Computed values

Formula	System	Method	Remark	Result
amorphous In-Ga-Zn oxide (In:Ga:Zn = 1:3:6)	Zn atom (bonded to 4 O at 1.93 to 2.07 Å), defect-free, quenched sample 1	r²SCAN	such values missed their lab check; a learned potential made the glass	quadrupole coupling C_Q of ⁶⁷Zn -17.5 MHz; field-gradient asymmetry η 0.47
amorphous Ga-Zn oxide (Ga:Zn = 1:2)	Zn atom (bonded to 4 O at 1.89 to 2.21 Å), defect-free, quenched sample 2	r²SCAN	such values missed their lab check; a learned potential made the glass	quadrupole coupling C_Q of ⁶⁷Zn 37.3 MHz; field-gradient asymmetry η 0.30
amorphous InGaZnO4 of low density (5.53 g/cm³)	Zn atom (bonded to 5 O; to 4 O without the defect; 3.63 Å from the defect) at interstitial H (charge -1; as H on metal; nearest metals Zn at 1.7 Å, In at 1.9 Å, Ga at 3.1 Å, Ga at 3.4 Å and Zn at 3.4 Å)	LAK on r²SCAN geometries	such values missed their lab check; a learned potential made the glass; usually not the lowest form at this charge	quadrupole coupling C_Q of ⁶⁷Zn -26.2 MHz
amorphous mixed oxide of indium, gallium and zinc in the atomic proportions 2:2:1	Zn atom (bonded to 4 O; 3.69 Å from the defect) at interstitial H (charge -1; as a hydroxyl; nearest metals In at 2.6 Å, In at 2.6 Å, In at 2.8 Å, Zn at 3.1 Å and In at 3.2 Å)	r²SCAN	such values missed their lab check; a learned potential made the glass; metals trap two of the electrons, and in HSE06 such forms are almost never as stable as charge +1; includes a lasting rearrangement of the glass	quadrupole coupling C_Q of ⁶⁷Zn 16.6 MHz; field-gradient asymmetry η 0.56
amorphous In-Ga-Zn oxide (In:Ga:Zn = 1:1:2)	Zn atom (bonded to 4 O and 1 H; to 5 O without the defect; 1.62 Å from the defect) at an O vacancy holding one H (charge -1; as H on metal; the missing O was bonded to 1 Ga and 2 Zn; nearest metals Zn at 1.6 Å, Zn at 1.9 Å, Ga at 2.0 Å, Zn at 2.9 Å and Ga at 3.3 Å)	r²SCAN	such values missed their lab check; a learned potential made the glass; it may ionize in a larger cell; metals trap two of the electrons, and in HSE06 such forms are almost never as stable as charge +1	quadrupole coupling C_Q of ⁶⁷Zn 13.6 MHz; field-gradient asymmetry η 0.71
amorphous oxide of In and Zn in the atomic ratio 1:1	Zn atom (bonded to 4 O; 2.28 Å from the defect) at an O vacancy (charge +2; the missing O was bonded to 1 In and 3 Zn; nearest metals Zn at 2.3 Å, Zn at 2.3 Å, Zn at 2.5 Å, In at 2.5 Å and Zn at 3.0 Å)	HSE06 on r²SCAN geometries	such values missed their lab check; a learned potential made the glass; the sign means little, as η is near 1	quadrupole coupling C_Q of ⁶⁷Zn -19.2 MHz
amorphous oxide of In and Zn in the atomic ratio 1:3	Zn atom (bonded to 4 O; 3.71 Å from the defect) at an O vacancy (charge 0; the missing O was bonded to 1 In and 3 Zn; nearest metals Zn at 1.8 Å, Zn at 1.8 Å, Zn at 1.8 Å, In at 2.2 Å and Zn at 3.1 Å)	LAK on r²SCAN geometries	such values missed their lab check; a learned potential made the glass; includes a lasting rearrangement of the glass	quadrupole coupling C_Q of ⁶⁷Zn 22.2 MHz
amorphous mixed oxide of indium, gallium and zinc in the atomic proportions 2:1:1	Zn atom (bonded to 4 O at 1.87 to 2.30 Å), non-defective cell, melt-quench realization 6	r²SCAN with semicore states	such values missed their lab check; a learned potential made the glass; the sign means little, as η is near 1	quadrupole coupling C_Q of ⁶⁷Zn -39.2 MHz
amorphous mixed oxide of indium, gallium and zinc in the atomic proportions 3:1:1	Zn atom (bonded to 4 O; 2.29 Å from the defect) at interstitial H (charge -1; as H on metal; nearest metals Zn at 1.7 Å, In at 1.9 Å, Zn at 2.3 Å, In at 2.7 Å and In at 3.3 Å)	HSE06 on r²SCAN geometries	such values missed their lab check; a learned potential made the glass; usually not the lowest form at this charge; includes a lasting rearrangement of the glass	quadrupole coupling C_Q of ⁶⁷Zn 31.3 MHz
amorphous In-Zn oxide (In:Zn = 1:2)	Zn atom (bonded to 3 O; 2.83 Å from the defect) at interstitial H (charge -1; as H on metal; nearest metals Zn at 1.6 Å, In at 1.9 Å, Zn at 2.7 Å, Zn at 2.8 Å and Zn at 2.8 Å)	LAK on r²SCAN geometries	such values missed their lab check; a learned potential made the glass; the structure isn't a minimum in HSE06; usually not the lowest form at this charge	quadrupole coupling C_Q of ⁶⁷Zn 48.4 MHz
amorphous In-Ga-Zn oxide (In:Ga:Zn = 2:1:2)	Zn atom (bonded to 5 O; to 4 O without the defect; 3.84 Å from the defect) at interstitial H (charge +1; as a hydroxyl; nearest metals In at 2.5 Å, Ga at 2.7 Å, In at 2.7 Å, In at 2.9 Å and Ga at 2.9 Å)	LAK on r²SCAN geometries	such values missed their lab check; a learned potential made the glass	quadrupole coupling C_Q of ⁶⁷Zn 16.8 MHz
amorphous mixed oxide of indium, gallium and zinc in the atomic proportions 3:1:2	Zn atom (bonded to 5 O at 1.99 to 2.12 Å), non-defective cell, melt-quench realization 6	LAK on r²SCAN geometries	such values missed their lab check; a learned potential made the glass	quadrupole coupling C_Q of ⁶⁷Zn 14.2 MHz
amorphous In-Ga-Zn oxide (In:Ga:Zn = 1:2:1)	Zn atom (bonded to 5 O; 2.74 Å from the defect) at interstitial H (charge +1; as a hydroxyl; nearest metals Ga at 2.5 Å, In at 2.7 Å, Zn at 2.7 Å, In at 2.9 Å and Ga at 2.9 Å)	LAK on r²SCAN geometries	such values missed their lab check; a learned potential made the glass	quadrupole coupling C_Q of ⁶⁷Zn 20.3 MHz
amorphous oxide of Ga and Zn in the atomic ratio 1:1	Zn atom (bonded to 4 O; 3.44 Å from the defect) at an O vacancy holding two H (charge 0; as two H on metals; the missing O was bonded to 2 Ga and 2 Zn; nearest metals Ga at 1.9 Å, Zn at 2.3 Å, Zn at 2.7 Å, Zn at 3.0 Å and Ga at 3.0 Å)	LAK on r²SCAN geometries	such values missed their lab check; a learned potential made the glass	quadrupole coupling C_Q of ⁶⁷Zn -17.1 MHz
amorphous mixed oxide of indium, gallium and zinc in the atomic proportions 1:3:2	Zn atom (neighbours O at 1.94, 1.95 and 2.14 Å; H at 1.67 Å; nearest metal Ga at 3.02 Å; 1.67 Å from the defect) at an O vacancy holding one H (charge +1; as H on metal; the missing O was bonded to 1 In, 1 Ga and 2 Zn; nearest metals Ga at 1.8 Å, Zn at 1.9 Å, In at 2.4 Å, Zn at 2.6 Å and Ga at 3.6 Å)	LAK on r²SCAN geometries	such values missed their lab check; a learned potential made the glass	quadrupole coupling C_Q of ⁶⁷Zn -18.4 MHz; field-gradient asymmetry η 0.87
amorphous mixed oxide of indium, gallium and zinc in the atomic proportions 5:1:3	Zn atom (bonded to 3 O; to 4 O without the defect; 2.25 Å from the defect) at an O vacancy (charge 0; the missing O was bonded to 3 In; nearest metals In at 2.0 Å, Zn at 2.2 Å, In at 2.4 Å, In at 2.5 Å and In at 2.9 Å)	r²SCAN	such values missed their lab check; a learned potential made the glass; the structure isn't a minimum in HSE06; it may ionize in a larger cell	quadrupole coupling C_Q of ⁶⁷Zn -23.5 MHz; field-gradient asymmetry η 0.54